{"compound": "anatase titania", "space_group": "I41/amd", "system": "N on the O site neighboring N on the O site, charge -1, spin 1/2, about C1 symmetry, nucleus: O with 3 Ti at 1.92 to 2.00 Å, 2.53 Å from the atom with the most spin", "method": "r²SCAN on HSE06 geometries", "remark": "this charge is never the stable one; in a test radical the isotropic part was over 25% off the all-electron value", "isotropic ¹⁷O hyperfine constant A_iso [MHz]": -2.19, "axial component of the ¹⁷O hyperfine tensor, (A∥ − A_iso)/2 [MHz]": -2.37}